| crystal | space group | case | functional | remark | result |
|---|---|---|---|---|---|
| Pb₃ZnSnTe₅ | R3m | - | PET-OMAD-S (machine-learned potential) | - | VRH shear modulus G 9.29 GPa; aggregate Young's modulus Y (VRH) 26.00 GPa; elastic constant C11 47.91 GPa; elastic constant C12 41.40 GPa; elastic constant C13 35.95 GPa; elastic constant C33 64.22 GPa |
| In₂Ga₃P₃As₂ | R3m | (11-20) in-plane biaxial strain of +0.5% | r2SCAN | - | (11-20) out-of-plane strain -0.292 % |
| Ti₃S₂Te₄ | P3m1 | at a pressure of 4 GPa | r2SCAN | doubtful: the average over energy may be far from the value at the Fermi level itself, and can even change the other way | electronic density of states near the Fermi level (within about 0.2 eV) 0.389 states/eV per atom |
| ordered AlP₀.₂Sb₀.₈ | R3m | - | PBEsol | - | bulk modulus B 58 GPa |